Computed values

## fluorinated m-HfO2(-111), F areal density 18.3 × 10¹⁴ cm⁻², reaction Hf(CO)2* + 4 F* → Hf vacancy + HfF4(CO)2(g) at a top Hf atom (originally bonded to 6 F; already out on the surface, 6.3 Å from its lattice site), after surface restructuring, in a cell of 1.31 nm²
HSE06-D3(BJ)//r²SCAN+rVV10 results
remark: not checked against measurements; the surface has many rebuilt forms, and lower ones may exist; the surface is metastable, as it has a lower form
energy cost of releasing the etch product from the surface into the gas phase: 2.74 eV